Computed values

With DFT-r2SCAN, we obtain for Hf3WC4 (Pm-3m) an energy of formation of -0.84 eV/atom.
With r²SCAN+D3(BJ)-ATM, we obtain for rhombohedral NaNCO (R-3, no. 148) a calculated band gap of 5.51 eV.
With DFT-PBEsol, we obtain for triclinic InPS₃Se (P1, no. 1) (-3% [001] uniaxial strain) an energy relative to the unstrained cell of 2.541 meV/atom and a uniaxial stress, positive in tension of -1.070 GPa.
Calculations on cubic Pt₃Ge (Pm-3m, no. 221) (lattice fixed to that of Ni₃Ge) with DFT-HSE06 (remark: without LO-TO splitting) yield a top optical phonon of 361 cm-1.